Computed values

With DFT (r2SCAN), we obtain for monoclinic LiCm2IrO6 [P2_1/c, monoclinic] an Ir–O nearest-neighbor distance of 1.95 Å, a Li–O nearest-neighbor distance of 2.03 Å and a minimum Cm–O interatomic distance of 2.31 Å.
Calculations on PrMo2SbO9 [C2/c] with r²SCAN shifted to the HSE06 gap yield a nb(589 nm) of 2.04, a refractive index n for 589 nm light polarised at 60° to the c axis of 2.05 and a refractive index n at 26° from [100] (λ = 589 nm) of 2.08.
With r²SCAN+rVV10, we obtain for C17H15N7O [P-1] a convex hull distance ΔE_hull of 245 meV/atom, a cohesive energy of the solid of 5.07 eV/atom and a ρ of 1.49 g cm⁻³.
Calculations on monoclinic niobium(IV) chloride (NbCl4) [C2/m, monoclinic] with r²SCAN+rVV10 yield an electron density-of-states effective mass of 3.0 m₀, a NC (300 K) of 1.3e+20 cm^-3, an energy difference between the first and second conduction bands of 0.36 eV, a DOS effective mass m*_DOS (holes) of 28 m₀, an effective valence band density of states (300 K) of 3.7e+21 cm^-3 and an E(VB) − E(VB−1) of 0.98 eV.
With r²SCAN + spin-orbit coupling, we obtain for orthorhombic TaCu3Po2Se2 [Cmm2, orthorhombic] a magnitude of the valence-band spin splitting of 21 meV, a valence-band spin-splitting coefficient α of 0.53 eV Å, a spin-orbit-induced spin splitting in the conduction band of 31 meV and a spin-splitting coefficient αCB of 0.49 eV Å.
Calculations on monoclinic CsK2ScF6 [P2_1/c, monoclinic] with DFT (r2SCAN) yield a Sc–F nearest-neighbor distance of 2.01 Å, a K–F nearest-neighbor distance of 2.61 Å and a Cs–F nearest-neighbor distance of 2.80 Å.
Calculations on CuNiAuO4 [Imma] with r²SCAN+U yield a C11 of 215 GPa, a C12 of 124 GPa, a C13 of 129 GPa, a C22 of 253 GPa, a C23 of 145 GPa and a C33 of 208 GPa.
With DFT (r2SCAN), we obtain for tetragonal MgIr2Ge [P4/mmm, tetragonal] a 5d-projected electron count per Ir site in the occupied bands of 8.3, a mean energy of the filled iridium 5d states measured from the Fermi level of -3.29 eV, a 4s-projected electron count per Ge site in the occupied bands of 1.4, a mean energy of the filled germanium 4s states measured from the Fermi level of -10.47 eV, a 4p-projected electron count per Ge site in the occupied bands of 3.0 and a mean energy of the filled germanium 4p states measured from the Fermi level of -5.34 eV.